GeSb4Te4 (P-3m1, no. 164) by r²SCAN+D4 → magnetic moment 0.00 μB/atom
HgBeO2 (P1) by r²SCAN+rVV10 → theoretical band gap 1.55 eV
C14H6N6Se (P-1, no. 2) by DFT-HSE06 → theoretical smallest direct gap 1.18 eV
Cu5InO4 (C2/c, no. 15) by DFT-r2SCAN → ρ 6.69 g/cm³, energy relative to competing phases 86 meV/atom, energy of cohesion 4.09 eV/atom
mattagamite (CoTe2) by r²SCAN+D4 → formation energy from the elements -0.19 eV/atom [observed: formation enthalpy -19.5 kcal/mol, or -0.282 eV/atom (measured at 603-723 K, corrected to 298 K with estimated heat capacity change, emf cell)]
O4STe4 (P-1, no. 2), no spin by r²SCAN+rVV10 → ρ 5.20 g/cm³, energy of cohesion 3.43 eV/atom, density of states at the Fermi level 0.118 per eV per atom
N21Sc8Ti10 (Cm, no. 8) by DFT-r2SCAN → formation energy from the elements -1.85 eV/atom
CrO6RuSr2 (R-3, no. 148) by DFT-r2SCAN → magnetic moment 0.00 μB/atom
Al3MnTh2 (P63/mmc, no. 194) by DFT-r2SCAN → cell volume per atom 21.3 Å³/atom
O5SnZn3 (Pmn21, no. 31) by r²SCAN+rVV10 → ρ 6.26 g/cm³, energy relative to competing phases 14 meV/atom, energy of cohesion 4.28 eV/atom
BiSi2O4 (P-1) by DFT-r2SCAN (remark: without spin-orbit coupling) → theoretical band gap 0.08 eV
O6SiW2 (Fddd, no. 70) by DFT-r2SCAN → magnetic moment 0.00 μB/atom